Simulation summary

Calculations on RbKC2O2 in Cmcm, orthorhombic (-1.5% uniaxial strain along [010]) with DFT-PBEsol yield an E_strain of 1.230 meV per atom and a uniaxial stress (tension positive) of -1.378 GPa.
With DFT-HSE06, we obtain for GdSn3 in P4/mmm (-1.5% uniaxial strain along [110], other dimensions held) a net magnetization of 0.00 μB per atom.
Calculations on Rh5Ge in C2/m, monoclinic with DFT-PBEsol yield an atomic volume of 13.7 A^3/atom.
With DFT-r2SCAN, we obtain for MgZn2SSe2 in P3m1, trigonal a theoretical density of 5.182 g cm⁻³, a mean nearest-neighbour (NN) spacing of 2.610 Å, a lattice parameter along the a axis of 3.737 Å, a lattice parameter c of 9.142 Å and a ⟨d⟩ from the Zn site to its 6 NNs of 2.632 Å.
Calculations on NaAlSiO4 in I-4 (I-4 order with 33% unlike pairs) with DFT (LDA) (remark: doubtful: it includes the strain energy of another functional's geometry) yield an energy relative to the I-4 ordering with 100% unlike pairs of 91.63 meV per atom.
Calculations on Fe2Pt3Ni2 in Cm with DFT-r2SCAN yield a N(E) within ~0.2 eV of E_F of 0.790 states/eV per atom, a spin polarization near the Fermi level of -58.35 % and a maximum spin magnetic moment on a single atom of 3.169 μ_B.
Calculations on PdPtSi2S6 in Cm, monoclinic with HSE12 yield a computed direct band gap of 2.984 eV.
With BEEF-vdW, we obtain for Y2Zr2Rh3 in R-3m a heat of formation of -0.70 eV/atom.
Calculations on chalcopyrite CdGeAs2 in I-42d, tetragonal with DFT-PBEsol yield a heat of formation of -0.05 eV/atom. In the lab, it shows a formation enthalpy of -64.8 kJ/mol.
Calculations on Cr2TaZrC4 in P2/m (on the lattice of Cr2TaNbC4) with r2SCAN+rVV10 yield a net magnetization of 0.53 μB per atom.
With DFT-r2SCAN, we obtain for NbWPtCu in Pmm2, orthorhombic a heat of formation of -0.11 eV/atom.
Calculations on CdSrPBr in R3m with DFT-PBEsol (remark: doubtful) yield a harmonic average of the effective mass of holes over crystal directions of 0.346 m_e.
Calculations on AgPbOBr in P4/nmm, tetragonal (at 4 GPa) with DD-RSH-CAM yield a computed band-gap energy of 2.21 eV.
With SG4, we obtain for Pd5AuSn3 in P6_3/mcm, hexagonal (at 7.5 GPa) a N(E) within ~0.4 eV of E_F of 0.326 states/eV per atom.
With HSE06+D3, we obtain for Ti4SnS10 in C2/m, monoclinic (+3.6% biaxial strain in the (001) plane, other dimensions held) a computed band-gap energy of 1.09 eV.
Calculations on InGa5Te3Se3 in Cm, monoclinic (+1% biaxial strain in the (001) plane, other dimensions held) with rev-vdW-DF2 yield a harmonic average of the effective mass of holes over crystal directions of 0.281 m_e.